According to HSE06, the N_i⁰ defect in ordered Hf0.5Ti1.5C (P63/mmc, no. 194) (48-atom supercell) has a density of states within about 0.4 eV of the Fermi level of 0.383 states/eV per atom.
According to optB86b-vdW, the (010) facet of CrGa2Sb2 (Ibam, no. 72) (film 17.5 angstroms in thickness) has a magnetic moment of 0.4 μB per atom.
According to PBEsol, the (010) facet of Sn5S6 (C2/m, no. 12) (film 11.2 angstroms in thickness) has a surface energy of 0.5 J/m².
According to PBEsol, the (101) surface of Ta5VMo4 (P4/mmm) (9.4 Å film) has a work function of 3.9 eV.
According to BEEF-vdW, the Ta_Hf defect in MgHfZrPd (P4mm, no. 99) (substituted fraction x = 1/8) has a density of states within about 0.4 eV of the Fermi level of 0.624 states/eV per atom.
According to BEEF-vdW, the (100) surface of HfV2P (Cmcm) (8.3 Å film) has a density of states within about 0.2 eV of the Fermi level of 0.848 states/eV per atom.
According to HSE06, the Bi_Mg defect (4-fold site) in RbMg4Sb3 (R-3m, no. 166) (substituted fraction x = 1/16) has a calculated widest gap near the Fermi level of 0.672 eV, a calculated gap between filled and empty levels of 0.000 eV, a net spin moment of the cell of 1 μB and a largest spin moment on one atom of 0.179 μB.
At the SOGGA level, the Co_Si⁰ defect (next to 7 Co and 3 Ni) in Co3NiSi2 (Pmn21, no. 31) (vs. pure elements, 24 atoms/cell) (remark: doubtful: it includes the strain energy of another functional's geometry) shows a formation energy of 2.5 eV.
At the HSE06 level, ZnCd3Hg2S4Se2 (P1, no. 1) shows a formation energy of -0.6 eV per atom.
At the r2SCAN+rVV10 level, the Ta_Fe defect in L12 Fe3Ge (substituted fraction x = 1/24) shows a density of states within about 0.4 eV of the Fermi level of 0.441 states/eV per atom, a spin polarisation near the Fermi level of -8.05 %, a net spin moment of the cell of 59.36 μB and a largest spin moment on one atom of 2.804 μB.
At the r²SCAN level, Ni3PtAg5 (Imm2, no. 44) shows a density of states within about 0.4 eV of the Fermi level of 0.593 states/eV per atom, a spin polarisation near the Fermi level of -48.45 %, a largest spin moment on one atom of 0.726 μB and an energy of mixing from Ni4Ag5 and Pt4Ag5 in the I4/mmm structure of -29.89 meV/atom.
At the PBEsol level, the Nb_Li⁰ defect in Li2BaNb2O7 (I4/mmm, no. 139) (vs. pure elements, 24 atoms/cell) shows a formation energy of 1.1 eV.
At the SevenNet-l3i5 (machine-learned potential) level, RhSbO4 (P21/c, no. 14) shows a bulk modulus of 205 GPa.
At the evGW0@r2SCAN level, Ga2S2Se (I41md, no. 109) shows a calculated widest gap near the Fermi level of 4.061 eV and a calculated gap between filled and empty levels of 4.061 eV.
At the optB88-vdW level, a (101)-oriented film of Au2In (≈9-Å-thick layer) shows a work function of 4.9 eV.
At the SOGGA level, the N_O defect (1-fold site) in a sheet of copper(II) sulfate (CuSO4) (substituted fraction x = 1/16) (remark: not the ground state; doubtful: it includes the strain energy of another functional's geometry) shows a substitution energy of 3.5 eV.
According to PBEsol, the (100) facet of Sc2Cu2In (P4/mbm, no. 127) (film 14.3 angstroms in thickness) has a surface energy of 1.6 J/m².
At the HSE06 level, the Hf_Mg defect in wurtzite-stannite MgCu2SiS4 (substituted fraction x = 1/4) shows a lattice constant a of 7.617 Å, a lattice constant b of 6.492 Å, a lattice constant c of 6.173 Å, a mean distance from the doped site to its 4 nearest neighbours of 2.471 Å and a change in volume per atom of 0.553 %.
At the r²SCAN level, the Ga_Si defect in PtPdSi (P4/nmm, no. 129) (substituted fraction x = 1/8) shows a substitution energy of -0.1 eV.
At the TASK level, terbium niobate (TbNbO4) (C2/c, no. 15) shows a magnetic moment of 1.0 μB per atom.
At the TM level, FrLi2As (Pmmn, no. 59) (remark: doubtful: it includes the strain energy of another functional's geometry) shows a formation energy of -0.6 eV per atom.
At the r²SCAN level, the V_Zr⁰ defect in Zr2MoSi6 (C222, no. 21) (36-atom supercell) shows a mean outward shift of the defect site's first shell of neighbours of -0.072 Å and a largest shift of a host atom of 0.181 Å.
According to WC, La2YPt2 (P4/mbm, no. 127) has a density of states within about 0.4 eV of the Fermi level of 0.980 states/eV per atom.
According to LAK, Hf substituting for Nb (16-fold site) in Be3Nb (R-3m) (1 in 12) (remark: doubtful: it includes the strain energy of another functional's geometry) has a substitution energy of 0.5 eV.
At the GLLB-SC level, BaSr5S2Te2Se2 (Pm, no. 6) shows a hole mass (harmonic mean over directions) of 0.565 m_e.
At the PBEsol level, the (110) facet of Rb2OsF6 (Fm-3m, no. 225) (film 12.2 angstroms in thickness) shows a surface energy of 0.1 J/m².
According to r2SCAN+D3(BJ), the (10-11) surface of Ti2N (P-31m) (9.7 Å film) has a density of states within about 0.2 eV of the Fermi level of 0.835 states/eV per atom.
At the HSE06 level, the B_i⁰ defect in LaRhNiSnAs (P4/nmm, no. 129) (30-atom supercell) shows a density of states within about 0.4 eV of the Fermi level of 0.406 states/eV per atom.
At the TASK level, the (110) facet of Ta2WMn (P4/mmm, no. 123) (film 6.6 angstroms in thickness) shows a density of states within about 0.2 eV of the Fermi level of 0.694 states/eV per atom, a spin polarisation near the Fermi level of -33.11 % and a largest spin moment on one atom of 3.412 μB.
At the EAM (force field) level, MoFePtNi (I-4m2, no. 119) (remark: without LO-TO splitting) shows a highest zone-center phonon of 248 cm⁻¹.
At the HSE06 level, BeAg2SnS4 (I-42m, no. 121) shows a volume of 21 Å³ per atom.
According to SG4, a 2D sheet of InGeTe3 (P-31m, no. 162) (2 monolayers) has a calculated smallest direct gap of 0.707 eV.